Simulation summary

the gas-phase dissociation BaI → Ba + I by CCSD(T)//ωB97X-D3(BJ) (remark: not checked against measurements; the neutral has a lower form) -> ΔE_diss(0 K) 3.09 eV
gas-phase Ti(OH)4 fragmentation yielding Ti(OH)3 and OH by PBE0-D3(BJ)//ωB97X-D3(BJ) (remark: not checked against measurements) -> ΔE_diss(0 K) 4.38 eV
gas-phase dissociation HfBr(NMe2)3 → Hf(NMe2)3 + Br by ωB97M-V//ωB97X-D3(BJ) (remark: not checked against measurements) -> ΔE_diss(0 K) 5.01 eV
the gas-phase dissociation B(NH3) → B + NH3 by PBE0-D3(BJ)//ωB97X-D3(BJ) (remark: not checked against measurements; the neutral has a lower form) -> ΔE_diss(0 K) 0.74 eV